r²SCAN run on low-density a-InGaZnO4 model with ρ = 5.24 g·cm⁻³, O atom (bonded to 2 In, 1 Ga and 1 Zn; 2.79 Å from the defect) at interstitial H (charge -1; as H on metal; nearest metals In at 1.8 Å, Zn at 2.0 Å, Zn at 2.4 Å, Zn at 2.5 Å and In at 3.2 Å) (remark: such values missed their lab check; a learned potential made the glass; usually not the lowest form at this charge) finished: ¹⁷O quadrupolar coupling constant C_Q = 4.25 MHz, asymmetry parameter η of the electric field gradient tensor = 0.39